First-principles data

Crystal	Functional	Calculated band gap [eV]
cubic ZrCs₂I₆	DD-r2SCANH with spin-orbit coupling	3.27